compound  symmetry  case  method  remark  result  measured
BeNbZrB₃  P3m1  -  r²SCAN  -  incompressibility 238 GPa  -
AlB2-type scandium diboride  -  -  PBEsol  -  square-wire resistivity ρ (w = 8 nm, T = 300 K) 17.9 uOhm cm  -
NiMnB₂O₆(101̄7) surface  R3̄  -  r2SCAN+U  may be polar  E_surf 1.2 J m-2  -
W₃Mg₂O₈  P6₃mc  temperature: 300  r²SCAN  -  κ_L,c(300 K) from DFT (r2SCAN) + phonon BTE 11.34 W/m-K  -
SnTiF₆  R3̄  -  r²SCAN  -  computed electronic band gap 2.7 eV  -
La₄BaO₆  C2/m  -  r²SCAN  -  density 6.64 g/cm3; formation energy with respect to competing phases 79 meV per atom; E_coh 6.43 eV/atom; total density of states (TDOS) at E_F 0.17 per eV per atom  -
Os₃RuTi₄  R3̄m  -  r²SCAN  -  ΔE_f -0.8 eV/atom  -
trirutile VTa₂O₆  -  -  r2SCAN+U+rVV10  -  net magnetic moment μ 0.0 μB per atom  -
ordered Rb₀.₅K₀.₅TaO₃  R3m  -  DD-RSH-CAM with spin-orbit coupling  -  computed E_g^dir − E_g (DD-RSH-CAM) 0.00 eV  -
ordered Hf₀.₂₅Ti₀.₇₅  P6₃/mmc  start: r²SCAN  G₀W₀@r2SCAN  -  G0W0 quasiparticle lifetime of electrons 2 eV above the Fermi level 2.5 fs; inelastic mean free path (IMFP) of 2 eV electrons from G₀W₀ 0.6 nm; G0W0 quasiparticle lifetime of holes 2 eV below the Fermi level 3.1 fs; hot-hole inelastic mean free path λ_h at 2 eV from one-shot GW 0.8 nm; inelastic mean free path (IMFP) of 5 eV electrons from G₀W₀ 0.3 nm  -
YGe₂  Cmcm  -  r²SCAN  -  avg. imaginary dielectric constant from band-to-band transitions (800–2500 nm) 26.8; mean absorption cross section per unit volume of a small sphere in water at wavelengths from 700 to 1350 nm 5.9 μm² per μm³; mean absorption cross section per unit volume of a small sphere in water at wavelengths from 400 to 700 nm 18.4 μm² per μm³  -
MoSiSe2S2  P3m1  -  rev-vdW-DF2  -  density 4.92 g/cm3; formation energy with respect to competing phases 32 meV per atom  -
BaZn2As2  P-3m1  temperature: 600, bands: hse06, carriers: electrons, doping: 19  strained cells' levels (r2SCAN, without spin-orbit coupling)  -  deformation potential Ξ of the conduction band 5.4 eV  -
Ga₇BN₈(010) surface  Cm  -  r²SCAN  -  E_surf 2.3 J m-2  -
Cu7Ni2Te12  P-31m  -  r2SCAN+rVV10  -  volume per atom 23 A^3/atom  -
LaSb₃Te₇Se₂  C222₁  -  HSEsol  -  computed min. direct gap 1.26 eV; computed band-gap energy (incl. SOC) 0.94 eV; density 5.86 g/cm3; formation energy with respect to competing phases 138 meV per atom  -
ZrMgCu₂O₄  C2/m  -  r²SCAN  -  G 46 GPa; Young's modulus E 123 GPa  -
magnesium cobaltite(302) surface  Pnma  spin-restricted  r²SCAN  -  E_surf 2.1 J m-2  -
Al₃CdSb₄(211) surface  I4̄2m  -  r²SCAN  -  E_surf 0.5 J m-2  -
ZrSc₂MgN₄  P4/mmm  spin-orbit: if heavy  r²SCAN  -  300 K resistivity of 8-nm-wide square nanowires from r2SCAN, corrected for spin-orbit interaction where applicable 150.2 uOhm cm  -
rock-salt ScN  Fm-3m  -  derived from AMSET without the carriers' screening of phonons (r2SCAN's bands fitted to HSE06's, with spin-orbit coupling), and from the phonons' Boltzmann equation (r2SCAN)  -  ZT_max (n-type, T = 900 K, κ_ph scaled from 300 K) 0.15  -
ordered Ge₁.₅Si₀.₅Te₃  R3̄  -  r2SCAN+rVV10  -  G 12 GPa; Young's modulus E 28 GPa  -
B4C  Cm  -  HSE06  -  computed electronic band gap 3.8 eV  B4C (R-3m): band gap 2.09 eV (boron carbide, exact stoichiometry not stated; later revised value)
TiVO4  Pc  -  r2SCAN+U  -  ΔE_f -2.9 eV/atom  -
ordered Sc₁.₅In₀.₅N  P6₃/mmc  -  r²SCAN  -  phonon-limited resistivity at 300 K along the most conductive direction (r2SCAN, with any spin-orbit correction) 12.21 uOhm cm; phonon-limited mass resistivity at 300 K 90.1 μΩ cm g/cm³  -
Mg₃Cs₄Br₄Cl₆  Cmce  temperature: 300  r²SCAN  -  κ_L,c(300 K) from DFT (r2SCAN) + phonon BTE 0.40 W/m-K  -
SnRb₅P₃  Pnma  -  r²SCAN  -  volume per atom 37 A^3/atom  -
PtSbAs(201) surface  P2₁3  -  r2SCAN+rVV10  -  E_surf 1.6 J m-2  -
Ni5Si3  P63/mcm  -  r2SCAN with the coupling to phonons  -  γ (r2SCAN, with SOC correction if any) 9.07 mJ/(mol K²)  -
Cs₃As₄OCl₆F₇  P1  -  HSE06  -  volume per atom 31 A^3/atom  -
Rb6PtGe2O2S6  P-1  -  rev-vdW-DF2  -  volume per atom 27 A^3/atom  -
TaLiO₂  R3̄m  -  r2SCAN+rVV10  -  net magnetic moment μ 0.0 μB per atom  -